Relaxed structures from a DFT study of Bi on Nb's site at the 1/2⟨111⟩ screw dislocation in Nb (Im-3m)

They can include metastable forms and reference structures, such as a clean host or a free molecule. Learned potentials proposed many of the starting structures, and made any amorphous part.

The defect in the dipole's cell (BiNb404), relaxed in PBEsol with the first 222 atoms held:
405
Lattice="20.0833 -20.8592 1.4861 20.0833 20.8592 -1.4861 0 0 8.5031" pbc="T T T"
Nb 20.99 17.399 -1.175
Nb 27.617 10.427 -0.593
Nb 15.645 8.146 -0.403
Nb 23.69 12.772 -0.394
Nb 19.699 5.807 -0.261
Nb 19.711 10.424 -0.332
Nb 19.703 15.042 -0.294
Nb 15.62 3.591 -0.241
Nb 6.013 5.881 -0.106
Nb 15.473 -1.025 0.122
Nb 10.142 3.651 0.221
Nb 10.147 8.156 0.206
Nb 4.822 -1.022 0.353
Nb 26.31 12.783 0.428
Nb 14.277 5.873 0.534
Nb 11.457 -8.085 0.644
Nb 11.462 -3.385 0.558
Nb 18.362 8.129 0.621
Nb 22.372 10.425 0.586
Nb 18.365 12.718 0.604
Nb 22.359 15.099 0.624
Nb 8.775 1.329 0.714
Nb 4.669 3.598 0.686
Nb 18.316 3.533 0.764
Nb 7.535 -5.726 0.917
Nb 14.212 1.311 0.86
Nb 8.76 5.883 1.038
Nb 18.024 -5.757 1.225
Nb 3.562 -3.392 1.203
Nb 7.447 -1.036 1.178
Nb 18.022 -15.104 1.255
Nb 22.016 -12.722 1.275
Nb 18.009 -10.43 1.293
Nb 14.088 -3.372 1.294
Nb 12.903 8.155 1.34
Nb 14.072 -8.076 1.438
Nb 25.001 10.426 1.438
Nb 3.401 1.272 1.47
Nb 12.898 3.611 1.486
Nb 17.011 10.423 1.508
Nb 24.991 15.132 1.475
Nb 17.003 5.857 1.586
Nb 21.045 8.102 1.573
Nb 21.047 12.747 1.558
Nb 10.149 -10.432 1.682
Nb 10.148 -5.739 1.67
Nb 10.145 -1.034 1.655
Nb 20.99 17.399 1.659
Nb 16.892 1.268 1.823
Nb 7.389 3.617 1.793
Nb 20.809 -19.681 2.008
Nb 6.207 -3.37 2.03
Nb 16.736 -3.391 2.119
Nb 12.847 -1.041 2.131
Nb 20.678 -15.047 2.173
Nb 20.67 -10.429 2.211
Nb 11.53 5.879 2.225
Nb 27.617 10.427 2.242
Nb 16.691 -12.777 2.273
Nb 24.733 -12.705 2.3
Nb 16.692 -8.084 2.259
Nb 2.158 -1.094 2.29
Nb 12.761 -5.727 2.421
Nb 6.077 1.315 2.434
Nb 15.645 8.146 2.431
Nb 23.69 12.772 2.44
Nb 12.764 -10.432 2.472
Nb 19.711 10.424 2.502
Nb 19.703 15.042 2.541
Nb 11.511 1.324 2.578
Nb 15.62 3.591 2.593
Nb 19.699 5.807 2.573
Nb 8.84 -8.084 2.707
Nb 6.013 5.881 2.729
Nb 8.831 -3.384 2.768
Nb 15.473 -1.025 2.956
Nb 10.147 8.156 3.04
Nb 19.392 -17.403 3.054
Nb 19.336 -8.107 3.14
Nb 10.142 3.651 3.055
Nb 23.371 -14.994 3.162
Nb 19.334 -12.752 3.156
Nb 15.388 -5.726 3.211
Nb 4.822 -1.022 3.187
Nb 15.38 -10.431 3.275
Nb 26.31 12.783 3.262
Nb 27.473 -12.699 3.39
Nb 11.462 -3.385 3.392
Nb 14.277 5.873 3.369
Nb 22.372 10.425 3.42
Nb 18.365 12.718 3.439
Nb 11.457 -8.085 3.478
Nb 8.775 1.329 3.548
Nb 4.669 3.598 3.52
Nb 18.362 8.129 3.456
Nb 22.359 15.099 3.459
Nb 18.316 3.533 3.599
Nb 14.212 1.311 3.694
Nb 7.535 -5.726 3.752
Nb 8.76 5.883 3.872
Nb 22.059 -17.322 4
Nb 3.562 -3.392 4.038
Nb 7.447 -1.036 4.012
Nb 18.022 -15.104 4.089
Nb 22.016 -12.722 4.109
Nb 18.009 -10.43 4.128
Nb 18.024 -5.757 4.059
Nb 14.088 -3.372 4.128
Nb 12.903 8.155 4.175
Nb 14.072 -8.076 4.272
Nb 3.401 1.272 4.305
Nb 12.898 3.611 4.321
Nb 17.011 10.423 4.342
Nb 25.001 10.426 4.272
Nb 24.991 15.132 4.309
Nb 17.003 5.857 4.421
Nb 21.044 8.102 4.407
Nb 21.047 12.747 4.392
Nb 10.149 -10.432 4.517
Nb 10.148 -5.739 4.504
Nb 10.145 -1.034 4.489
Nb 20.99 17.399 4.494
Nb 7.389 3.617 4.627
Nb 16.892 1.268 4.657
Nb 20.809 -19.681 4.843
Nb 6.207 -3.37 4.864
Nb 20.678 -15.047 5.007
Nb 20.67 -10.429 5.046
Nb 16.736 -3.391 4.953
Nb 12.847 -1.041 4.966
Nb 16.691 -12.777 5.107
Nb 24.733 -12.705 5.135
Nb 16.692 -8.084 5.093
Nb 2.158 -1.094 5.124
Nb 11.53 5.879 5.059
Nb 27.617 10.427 5.076
Nb 12.764 -10.432 5.306
Nb 12.761 -5.727 5.255
Nb 6.077 1.315 5.268
Nb 15.645 8.146 5.265
Nb 19.711 10.424 5.336
Nb 23.69 12.772 5.275
Nb 11.511 1.324 5.412
Nb 15.62 3.591 5.428
Nb 19.699 5.807 5.407
Nb 19.703 15.042 5.375
Nb 8.84 -8.084 5.541
Nb 8.831 -3.384 5.602
Nb 6.013 5.881 5.563
Nb 15.473 -1.025 5.79
Nb 19.392 -17.404 5.888
Nb 10.142 3.651 5.89
Nb 10.147 8.156 5.874
Nb 23.371 -14.994 5.996
Nb 19.334 -12.752 5.99
Nb 19.336 -8.107 5.975
Nb 15.388 -5.726 6.045
Nb 4.822 -1.022 6.022
Nb 15.38 -10.431 6.11
Nb 26.31 12.783 6.096
Nb 27.473 -12.699 6.225
Nb 11.462 -3.385 6.226
Nb 14.277 5.873 6.203
Nb 11.457 -8.085 6.313
Nb 18.362 8.129 6.29
Nb 22.372 10.425 6.254
Nb 18.365 12.718 6.273
Nb 22.359 15.099 6.293
Nb 8.775 1.329 6.382
Nb 18.316 3.533 6.433
Nb 4.669 3.598 6.355
Nb 14.212 1.311 6.529
Nb 7.535 -5.726 6.586
Nb 8.76 5.883 6.706
Nb 22.059 -17.322 6.834
Nb 7.447 -1.036 6.847
Nb 18.022 -15.104 6.923
Nb 22.016 -12.722 6.943
Nb 18.024 -5.757 6.894
Nb 3.562 -3.392 6.872
Nb 18.009 -10.43 6.962
Nb 14.088 -3.372 6.962
Nb 12.903 8.155 7.009
Nb 14.072 -8.075 7.106
Nb 3.401 1.272 7.139
Nb 25.001 10.426 7.107
Nb 24.991 15.132 7.143
Nb 12.898 3.611 7.155
Nb 21.045 8.102 7.242
Nb 17.011 10.423 7.177
Nb 21.047 12.747 7.226
Nb 10.148 -5.739 7.339
Nb 10.145 -1.034 7.324
Nb 17.003 5.857 7.255
Nb 10.149 -10.432 7.351
Nb 16.892 1.268 7.491
Nb 7.389 3.617 7.461
Nb 20.809 -19.681 7.677
Nb 6.207 -3.37 7.699
Nb 20.678 -15.047 7.841
Nb 16.736 -3.391 7.787
Nb 12.847 -1.041 7.8
Nb 16.691 -12.777 7.942
Nb 20.67 -10.429 7.88
Nb 16.692 -8.084 7.927
Nb 11.53 5.879 7.894
Nb 24.733 -12.705 7.969
Nb 2.158 -1.094 7.958
Nb 12.764 -10.432 8.14
Nb 12.761 -5.727 8.089
Nb 6.077 1.315 8.103
Nb 11.511 1.324 8.247
Nb 8.84 -8.084 8.375
Nb 8.831 -3.384 8.437
Nb 19.392 -17.403 8.723
Nb 23.371 -14.994 8.831
Nb 19.334 -12.752 8.824
Nb 19.336 -8.107 8.809
Nb 15.38 -10.431 8.944
Nb 15.388 -5.726 8.88
Nb 27.473 -12.699 9.059
Nb 22.059 -17.322 9.669
Nb 11.531 10.414 -0.647
Nb 23.688 8.087 -0.382
Nb 15.657 12.698 -0.418
Nb 34.173 3.362 -0.154
Nb 19.566 1.174 -0.068
Nb 19.571 19.677 -0.128
Nb 30.221 1.048 0.243
Nb 30.239 5.734 0.207
Nb 36.976 -1.272 0.407
Nb 26.312 8.076 0.438
Nb 27.489 -3.718 0.463
Nb 14.283 10.421 0.455
Nb 26.262 3.427 0.589
Nb 22.352 5.76 0.647
Nb 32.913 1.042 0.706
Nb 36.819 3.385 0.675
Nb 18.323 17.321 0.711
Nb 31.638 -5.914 0.851
Nb 22.235 1.088 0.855
Nb 26.183 -1.302 1.013
Nb 18.14 -1.096 1.016
Nb 32.851 5.722 0.957
Nb 22.074 -3.541 1.112
Nb 35.711 -3.599 1.192
Nb 31.62 -1.336 1.201
Nb 28.93 8.084 1.234
Nb 22.018 -8.133 1.259
Nb 28.922 3.379 1.305
Nb 12.92 12.685 1.334
Nb 14.074 -12.788 1.449
Nb 26.1 -10.434 1.429
Nb 26.09 -5.92 1.373
Nb 35.553 1.019 1.526
Nb 24.991 5.73 1.494
Nb 17.013 14.993 1.552
Nb 30.242 -8.187 1.688
Nb 30.28 -3.729 1.722
Nb 24.899 1.032 1.742
Nb 20.981 3.455 1.7
Nb 20.817 -1.189 1.941
Nb 31.557 3.389 1.946
Nb 34.382 -5.891 1.988
Nb 31.546 8.08 2.006
Nb 20.684 -5.812 2.141
Nb 24.783 -3.594 2.113
Nb 28.895 -1.374 2.183
Nb 11.533 10.416 2.187
Nb 24.735 -8.151 2.286
Nb 34.304 -1.319 2.287
Nb 27.632 5.736 2.288
Nb 38.224 1.09 2.424
Nb 15.656 12.698 2.416
Nb 28.855 -10.442 2.54
Nb 28.861 -5.92 2.514
Nb 23.687 8.087 2.451
Nb 27.53 1.046 2.559
Nb 23.628 3.398 2.585
Nb 34.175 3.365 2.682
Nb 19.574 19.676 2.706
Nb 19.567 1.174 2.765
Nb 33 -3.631 2.931
Nb 23.49 -1.27 2.88
Nb 19.397 -3.459 3.006
Nb 30.24 5.737 3.041
Nb 23.378 -5.851 3.133
Nb 30.222 1.029 3.065
Nb 15.39 -15.138 3.238
Nb 23.367 -10.429 3.207
Nb 36.981 -1.273 3.241
Nb 27.5 -3.633 3.258
Nb 26.31 8.08 3.272
Nb 14.286 10.415 3.288
Nb 27.482 -8.17 3.385
Nb 26.28 3.395 3.402
Nb 32.928 1.03 3.534
Nb 36.823 3.388 3.51
Nb 22.351 5.762 3.482
Nb 18.324 17.32 3.548
Nb 31.641 -5.911 3.693
Nb 22.236 1.095 3.687
Nb 26.164 -1.294 3.825
Nb 18.138 -1.097 3.85
Nb 32.85 5.722 3.797
Nb 22.075 -3.543 3.944
Nb 35.716 -3.598 4.029
Nb 31.597 -1.34 3.997
Nb 22.019 -8.132 4.094
Nb 28.914 3.396 4.144
Nb 28.928 8.081 4.067
Nb 26.107 -5.882 4.191
Nb 12.914 12.69 4.166
Nb 14.074 -12.787 4.285
Nb 26.098 -10.429 4.265
Nb 24.99 5.737 4.326
Nb 35.558 1.019 4.36
Nb 17.016 14.993 4.386
Nb 30.237 -8.178 4.518
Nb 30.244 -3.664 4.516
Nb 20.978 3.457 4.533
Nb 24.883 1.048 4.568
Nb 34.386 -5.88 4.822
Nb 20.813 -1.185 4.776
Nb 31.551 3.384 4.772
Nb 31.546 8.079 4.842
Nb 28.842 -1.277 4.913
Nb 20.683 -5.811 4.973
Nb 24.778 -3.582 4.964
Nb 11.531 10.416 5.02
Nb 24.734 -8.145 5.123
Nb 34.312 -1.315 5.112
Nb 27.621 5.737 5.123
Nb 28.857 -5.897 5.34
Nb 38.224 1.089 5.259
Nb 23.689 8.084 5.285
Nb 15.653 12.7 5.25
Nb 28.854 -10.438 5.373
Nb 27.494 1.112 5.352
Nb 23.626 3.407 5.415
Nb 34.174 3.36 5.516
Nb 19.573 19.677 5.542
Nb 19.564 1.175 5.601
Nb 23.455 -1.262 5.701
Nb 32.992 -3.615 5.772
Nb 19.397 -3.46 5.842
Nb 30.243 1.049 5.858
Nb 30.236 5.735 5.878
Nb 23.368 -10.427 6.04
Nb 23.379 -5.855 5.965
Nb 15.392 -15.138 6.073
Nb 27.503 -3.617 6.07
Nb 36.981 -1.272 6.08
Nb 26.312 8.081 6.107
Nb 14.284 10.419 6.121
Nb 27.474 -8.166 6.217
Nb 26.277 3.395 6.246
Nb 36.818 3.386 6.345
Nb 22.35 5.761 6.315
Nb 32.932 1.012 6.36
Nb 18.323 17.319 6.383
Nb 31.659 -5.944 6.507
Nb 22.232 1.094 6.528
Nb 26.099 -1.264 6.625
Nb 32.849 5.718 6.631
Nb 18.139 -1.097 6.684
Nb 22.071 -3.541 6.785
Nb 31.606 -1.349 6.82
Nb 22.016 -8.133 6.927
Nb 35.713 -3.596 6.862
Nb 28.93 8.084 6.902
Nb 26.112 -5.865 7.023
Nb 28.913 3.39 6.985
Nb 12.919 12.68 7.01
Nb 14.073 -12.789 7.118
Nb 26.098 -10.432 7.097
Nb 35.554 1.019 7.197
Nb 24.987 5.738 7.154
Nb 17.015 14.993 7.22
Nb 30.237 -8.185 7.356
Nb 30.288 -3.763 7.353
Nb 24.883 1.059 7.41
Nb 20.978 3.455 7.37
Nb 20.811 -1.189 7.62
Nb 31.546 3.371 7.614
Nb 34.385 -5.889 7.658
Nb 31.544 8.08 7.674
Nb 20.683 -5.812 7.809
Nb 24.77 -3.593 7.79
Bi 28.822 -1.357 7.8
Nb 24.732 -8.153 7.945
Nb 34.291 -1.317 7.948
Nb 27.625 5.74 7.956
Nb 38.223 1.089 8.092
Nb 28.854 -10.442 8.206
Nb 28.871 -5.926 8.177
Nb 27.473 1.125 8.22
Nb 23.627 3.4 8.251
Nb 32.995 -3.631 8.595
Nb 23.507 -1.273 8.551
Nb 19.395 -3.461 8.676
Nb 23.377 -5.858 8.796
Nb 15.39 -15.139 8.907
Nb 23.368 -10.427 8.875
Nb 27.479 -8.175 9.047

The defect in the dipole's cell (BiNb404), relaxed in PBEsol with the first 222 atoms held:
405
Lattice="20.0833 -20.8592 1.4861 20.0833 20.8592 -1.4861 0 0 8.5031" pbc="T T T"
Nb 20.99 17.399 -1.175
Nb 11.526 10.426 -0.655
Nb 15.645 8.146 -0.403
Nb 15.648 12.7 -0.422
Nb 19.699 5.807 -0.261
Nb 19.711 10.424 -0.332
Nb 19.703 15.042 -0.294
Nb 15.62 3.591 -0.241
Nb 19.57 1.177 -0.067
Nb 6.013 5.881 -0.106
Nb 19.572 19.676 -0.13
Nb 15.473 -1.025 0.122
Nb 10.142 3.651 0.221
Nb 10.147 8.156 0.206
Nb 27.484 -3.616 0.392
Nb 4.822 -1.022 0.353
Nb 14.277 5.873 0.534
Nb 14.278 10.423 0.451
Nb 18.362 8.129 0.621
Nb 18.365 12.718 0.604
Nb 22.359 15.099 0.624
Nb 8.775 1.329 0.714
Nb 4.669 3.598 0.686
Nb 18.322 17.317 0.713
Nb 31.622 -5.887 0.841
Nb 18.316 3.533 0.764
Nb 22.243 1.089 0.862
Nb 14.212 1.311 0.86
Nb 18.139 -1.093 1.017
Nb 8.76 5.883 1.038
Nb 22.065 -3.538 1.114
Nb 35.714 -3.602 1.193
Nb 3.562 -3.392 1.203
Nb 7.447 -1.036 1.178
Nb 22.019 -8.134 1.258
Nb 26.105 -5.878 1.344
Nb 12.903 8.155 1.34
Nb 12.908 12.694 1.323
Nb 26.103 -10.428 1.428
Nb 3.401 1.272 1.47
Nb 12.898 3.611 1.486
Nb 17.011 10.423 1.508
Nb 17.003 5.857 1.586
Nb 21.047 12.747 1.558
Nb 17.01 14.989 1.551
Nb 30.235 -8.16 1.673
Nb 30.24 -3.655 1.658
Nb 10.145 -1.034 1.655
Nb 20.987 3.453 1.705
Nb 20.99 17.399 1.659
Nb 16.892 1.268 1.823
Nb 7.389 3.617 1.793
Nb 20.811 -1.182 1.946
Nb 20.809 -19.681 2.008
Nb 34.369 -5.885 1.985
Nb 20.682 -5.812 2.14
Nb 24.762 -3.595 2.12
Nb 12.847 -1.041 2.131
Nb 11.53 5.879 2.225
Nb 11.526 10.426 2.18
Nb 24.733 -12.705 2.3
Nb 24.736 -8.151 2.282
Nb 2.158 -1.094 2.29
Nb 6.077 1.315 2.434
Nb 15.645 8.146 2.431
Nb 15.648 12.7 2.413
Nb 28.855 -10.43 2.534
Nb 28.852 -5.884 2.488
Nb 19.711 10.424 2.502
Nb 19.703 15.042 2.541
Nb 11.511 1.324 2.578
Nb 15.62 3.591 2.593
Nb 19.699 5.807 2.573
Nb 6.013 5.881 2.729
Nb 19.572 19.676 2.705
Nb 19.57 1.177 2.767
Nb 32.993 -3.622 2.92
Nb 23.49 -1.273 2.89
Nb 19.394 -3.457 3.008
Nb 15.473 -1.025 2.956
Nb 10.147 8.156 3.04
Nb 23.378 -5.862 3.127
Nb 10.142 3.651 3.055
Nb 23.371 -14.994 3.162
Nb 23.37 -10.428 3.205
Nb 27.484 -3.616 3.227
Nb 4.822 -1.022 3.187
Nb 14.278 10.423 3.285
Nb 27.473 -12.699 3.39
Nb 27.478 -8.159 3.373
Nb 14.277 5.873 3.369
Nb 18.365 12.718 3.439
Nb 8.775 1.329 3.548
Nb 4.669 3.598 3.52
Nb 18.362 8.129 3.456
Nb 22.359 15.099 3.459
Nb 18.322 17.317 3.547
Nb 18.316 3.533 3.599
Nb 31.622 -5.887 3.676
Nb 22.243 1.089 3.696
Nb 14.212 1.311 3.694
Nb 22.065 -3.538 3.949
Nb 18.139 -1.093 3.851
Nb 8.76 5.883 3.872
Nb 22.059 -17.322 4
Nb 35.714 -3.602 4.027
Nb 3.562 -3.392 4.038
Nb 7.447 -1.036 4.012
Nb 22.019 -8.134 4.092
Nb 26.105 -5.878 4.179
Nb 12.903 8.155 4.175
Nb 12.908 12.694 4.157
Nb 26.103 -10.428 4.262
Nb 3.401 1.272 4.305
Nb 12.898 3.611 4.321
Nb 17.011 10.423 4.342
Nb 17.003 5.857 4.421
Nb 21.047 12.747 4.392
Nb 17.01 14.989 4.386
Nb 30.235 -8.16 4.508
Nb 30.24 -3.655 4.492
Nb 10.145 -1.034 4.489
Nb 20.987 3.453 4.539
Nb 20.99 17.399 4.494
Nb 7.389 3.617 4.627
Nb 16.892 1.268 4.657
Nb 20.809 -19.681 4.843
Nb 34.369 -5.885 4.819
Nb 20.811 -1.182 4.78
Nb 20.682 -5.812 4.975
Nb 24.762 -3.596 4.954
Nb 12.847 -1.041 4.966
Nb 11.526 10.426 5.014
Nb 24.733 -12.705 5.135
Nb 24.736 -8.151 5.116
Nb 2.158 -1.094 5.124
Nb 11.53 5.879 5.059
Nb 15.648 12.7 5.247
Nb 28.852 -5.884 5.322
Nb 6.077 1.315 5.268
Nb 15.645 8.146 5.265
Nb 19.711 10.424 5.336
Nb 28.855 -10.43 5.368
Nb 11.511 1.324 5.412
Nb 15.62 3.591 5.428
Nb 19.699 5.807 5.407
Nb 19.703 15.042 5.375
Nb 19.572 19.676 5.539
Nb 19.57 1.177 5.602
Nb 6.013 5.881 5.563
Nb 23.49 -1.273 5.725
Nb 32.993 -3.622 5.755
Nb 19.394 -3.457 5.843
Nb 15.473 -1.025 5.79
Nb 10.142 3.651 5.89
Nb 10.147 8.156 5.874
Nb 23.371 -14.994 5.996
Nb 23.37 -10.427 6.039
Nb 23.378 -5.862 5.961
Nb 4.822 -1.022 6.022
Nb 27.484 -3.616 6.061
Nb 14.278 10.423 6.12
Nb 27.473 -12.699 6.225
Nb 27.478 -8.159 6.207
Nb 14.277 5.873 6.203
Nb 18.362 8.129 6.29
Nb 18.365 12.718 6.273
Nb 22.359 15.099 6.293
Nb 8.775 1.329 6.382
Nb 18.316 3.533 6.433
Nb 4.669 3.598 6.355
Nb 18.322 17.317 6.382
Nb 31.622 -5.887 6.51
Nb 22.243 1.089 6.53
Nb 14.212 1.311 6.529
Nb 18.139 -1.093 6.686
Nb 8.76 5.883 6.706
Nb 22.059 -17.322 6.834
Nb 22.065 -3.538 6.783
Nb 7.447 -1.036 6.847
Nb 22.019 -8.134 6.926
Nb 35.714 -3.602 6.861
Nb 3.562 -3.392 6.872
Nb 26.105 -5.878 7.013
Nb 12.903 8.155 7.009
Nb 12.908 12.694 6.991
Nb 26.103 -10.428 7.097
Nb 3.401 1.272 7.139
Nb 12.898 3.611 7.155
Nb 17.011 10.423 7.177
Nb 21.047 12.747 7.226
Nb 17.01 14.989 7.22
Nb 30.235 -8.16 7.342
Nb 30.24 -3.655 7.327
Nb 10.145 -1.034 7.324
Nb 17.003 5.857 7.255
Nb 20.987 3.453 7.373
Nb 16.892 1.268 7.491
Nb 7.389 3.617 7.461
Nb 20.811 -1.182 7.614
Nb 20.809 -19.681 7.677
Nb 34.369 -5.885 7.653
Nb 20.682 -5.812 7.809
Nb 24.762 -3.595 7.789
Nb 12.847 -1.041 7.8
Nb 11.53 5.879 7.894
Nb 24.733 -12.705 7.969
Nb 24.736 -8.151 7.951
Nb 2.158 -1.094 7.958
Nb 6.077 1.315 8.103
Nb 28.855 -10.43 8.202
Nb 28.852 -5.884 8.157
Nb 11.511 1.324 8.247
Nb 32.993 -3.622 8.589
Nb 23.49 -1.273 8.559
Nb 19.394 -3.457 8.677
Nb 23.371 -14.994 8.831
Nb 23.378 -5.862 8.795
Nb 23.37 -10.427 8.874
Nb 27.478 -8.159 9.042
Nb 27.473 -12.699 9.059
Nb 22.059 -17.322 9.669
Nb 27.59 10.433 -0.605
Nb 23.668 8.08 -0.372
Nb 23.684 12.779 -0.398
Nb 34.174 3.377 -0.14
Nb 30.241 1.034 0.218
Nb 30.175 5.684 0.231
Nb 36.979 -1.278 0.411
Nb 26.288 8.073 0.429
Nb 26.301 12.788 0.416
Nb 11.459 -8.09 0.644
Nb 11.462 -3.386 0.558
Nb 26.285 3.362 0.574
Nb 22.363 10.429 0.584
Nb 32.933 1.035 0.706
Nb 36.828 3.378 0.685
Nb 22.348 5.749 0.652
Nb 7.537 -5.723 0.906
Nb 26.171 -1.317 1.017
Nb 32.857 5.736 0.966
Nb 18.025 -5.752 1.229
Nb 31.606 -1.334 1.164
Nb 28.882 8.083 1.23
Nb 18.043 -15.118 1.257
Nb 22.022 -12.723 1.276
Nb 18.03 -10.416 1.296
Nb 14.086 -3.37 1.295
Nb 28.901 3.359 1.329
Nb 14.07 -8.086 1.447
Nb 24.983 10.434 1.432
Nb 14.219 -12.787 1.499
Nb 35.557 1.018 1.532
Nb 24.976 5.715 1.496
Nb 24.993 15.135 1.471
Nb 21.039 8.103 1.573
Nb 10.092 -10.38 1.706
Nb 10.151 -5.741 1.665
Nb 24.91 1.017 1.752
Nb 31.552 3.401 1.939
Nb 6.209 -3.369 2.03
Nb 16.735 -3.39 2.121
Nb 28.875 -1.329 2.136
Nb 31.538 8.08 2.053
Nb 20.686 -15.051 2.173
Nb 20.679 -10.426 2.212
Nb 27.603 10.425 2.224
Nb 16.769 -12.776 2.304
Nb 16.701 -8.076 2.268
Nb 34.302 -1.319 2.281
Nb 27.606 5.727 2.276
Nb 12.76 -5.729 2.422
Nb 38.222 1.084 2.429
Nb 23.685 12.779 2.437
Nb 12.778 -10.443 2.476
Nb 23.675 8.08 2.45
Nb 27.539 1.034 2.571
Nb 23.64 3.381 2.59
Nb 8.822 -8.059 2.713
Nb 34.176 3.366 2.69
Nb 8.833 -3.385 2.766
Nb 19.396 -17.41 3.061
Nb 19.341 -8.101 3.147
Nb 30.244 1.036 3.054
Nb 30.224 5.744 3.052
Nb 19.344 -12.752 3.159
Nb 15.387 -5.726 3.216
Nb 36.978 -1.279 3.245
Nb 15.401 -15.142 3.252
Nb 15.392 -10.424 3.289
Nb 26.28 8.072 3.261
Nb 26.307 12.783 3.256
Nb 11.461 -3.386 3.394
Nb 26.291 3.367 3.411
Nb 22.364 10.427 3.418
Nb 11.459 -8.102 3.471
Nb 32.929 1.04 3.539
Nb 36.823 3.387 3.518
Nb 22.349 5.752 3.486
Nb 7.538 -5.726 3.747
Nb 32.854 5.731 3.788
Nb 26.172 -1.317 3.85
Nb 31.606 -1.332 3.999
Nb 28.908 8.082 4.047
Nb 18.035 -15.117 4.102
Nb 22.026 -12.723 4.11
Nb 18.022 -10.417 4.141
Nb 18.024 -5.752 4.064
Nb 14.087 -3.371 4.129
Nb 28.919 3.381 4.147
Nb 14.089 -12.786 4.31
Nb 14.074 -8.073 4.279
Nb 24.979 5.708 4.324
Nb 24.989 10.438 4.26
Nb 24.993 15.137 4.305
Nb 35.557 1.018 4.367
Nb 21.032 8.103 4.405
Nb 10.142 -10.439 4.524
Nb 10.154 -5.743 4.504
Nb 24.91 1.016 4.586
Nb 31.549 3.4 4.788
Nb 31.542 8.081 4.79
Nb 6.208 -3.367 4.863
Nb 20.686 -15.049 5.007
Nb 20.679 -10.428 5.047
Nb 16.735 -3.389 4.955
Nb 28.873 -1.329 4.969
Nb 16.72 -12.777 5.123
Nb 16.697 -8.084 5.099
Nb 34.3 -1.319 5.115
Nb 27.609 5.719 5.113
Nb 27.607 10.433 5.063
Nb 12.774 -10.438 5.297
Nb 12.755 -5.731 5.255
Nb 38.222 1.085 5.263
Nb 23.679 8.079 5.285
Nb 23.686 12.777 5.269
Nb 27.538 1.039 5.407
Nb 23.641 3.381 5.422
Nb 8.839 -8.083 5.534
Nb 34.194 3.345 5.51
Nb 8.832 -3.384 5.601
Nb 19.396 -17.41 5.892
Nb 30.237 1.034 5.887
Nb 30.221 5.75 5.874
Nb 19.347 -12.753 5.994
Nb 19.342 -8.101 5.978
Nb 15.405 -15.132 6.092
Nb 15.395 -10.434 6.127
Nb 15.386 -5.726 6.052
Nb 36.977 -1.277 6.078
Nb 26.237 8.071 6.083
Nb 26.303 12.791 6.088
Nb 11.461 -3.386 6.226
Nb 26.288 3.36 6.246
Nb 11.456 -8.102 6.321
Nb 22.349 5.75 6.32
Nb 22.363 10.428 6.252
Nb 32.929 1.033 6.375
Nb 36.829 3.381 6.357
Nb 7.538 -5.726 6.582
Nb 32.901 5.666 6.606
Nb 26.171 -1.317 6.685
Nb 31.605 -1.333 6.833
Nb 18.041 -15.111 6.929
Nb 22.022 -12.723 6.943
Nb 18.024 -5.754 6.898
Nb 28.789 8.085 6.861
Nb 18.028 -10.423 6.968
Nb 14.086 -3.372 6.964
Nb 28.923 3.394 6.978
Nb 14.11 -12.785 7.129
Nb 14.093 -8.048 7.098
Nb 24.981 10.439 7.102
Nb 24.991 15.137 7.14
Nb 35.557 1.014 7.207
Nb 24.972 5.708 7.168
Nb 21.038 8.103 7.239
Nb 10.139 -10.444 7.346
Nb 10.148 -5.742 7.338
Nb 24.909 1.016 7.421
Nb 31.552 3.384 7.614
Nb 6.208 -3.369 7.698
Bi 31.553 8.079 7.672
Nb 20.688 -15.052 7.842
Nb 16.735 -3.39 7.788
Nb 28.874 -1.331 7.805
Nb 20.681 -10.425 7.881
Nb 16.702 -8.079 7.939
Nb 16.713 -12.778 7.953
Nb 34.302 -1.322 7.951
Nb 27.594 5.721 7.95
Nb 12.826 -10.372 8.114
Nb 12.758 -5.729 8.094
Nb 38.224 1.083 8.097
Nb 27.538 1.034 8.235
Nb 23.64 3.381 8.259
Nb 8.845 -8.097 8.366
Nb 8.833 -3.382 8.435
Nb 19.397 -17.41 8.727
Nb 19.355 -12.753 8.815
Nb 19.343 -8.101 8.813
Nb 15.419 -15.141 8.922
Nb 15.388 -5.722 8.892
Nb 15.409 -10.426 8.957
